Calculated properties

compound; space group; case; functional; remark; result
hexagonal InGaO3; P63/mmc, hexagonal; at p = 1.5 GPa; DFT (PBEsol); -; "minimum optical phonon frequency ω_min at the Γ point (imaginary modes negative) 82.62 1/cm; average high-frequency dielectric constant 4.509; orientationally averaged refractive index in the long-wavelength limit 2.123"
Fe5SnN6; C2/m; -; PET-OMat-S (machine-learned potential); without LO-TO splitting; highest Γ-point phonon frequency 529 1/cm
tetranickel nitride; P-43m, cubic; -; PET-OMat-S (machine-learned potential); -; minimum optical phonon frequency ω_min at the Γ point (imaginary modes negative) 105.7 1/cm
magnesium lead tin sulfide Mg2PbSn2S5; I4/mmm, tetragonal; +1% biaxial strain parallel to (001); DFT (PBE); -; "length of lattice vector a 4.098 Å; unit cell dimension c 27.92 Å; theoretical density 4.628 g/cm3; mean NN distance 2.636 Å; shortest Mg nearest-neighbour distance 2.496 Å; distance from Mg to its farthest first-shell neighbor 2.899 Å"